According to r²SCAN+SOC, Al2 La1 Sc1 [P4/mmm] has an average volume per atom of 23.3 A^3/atom. According to PBEsol, K1 Na2 Sb1 [Fm-3m] ((001) in-plane biaxial strain of +0.8%) has a mass density of 2.998 g cm⁻³, a ⟨dNN⟩ of 3.339 Å, a min. Na–1NN distance of 3.339 Å, a largest Na–ligand distance in the first coordination shell of 3.339 Å and a lattice strain perpendicular to the (001) planes of -0.669 %. According to HSE06, NaBiF6 [P312] has a calculated Eg^dir of 5.597 eV. According to PET-OMat-S (machine-learned potential), Ni2 Ru1 W1 [I-4m2] has a lowest ω_opt(Γ) (< 0 if imaginary) of 141.6 cm-1.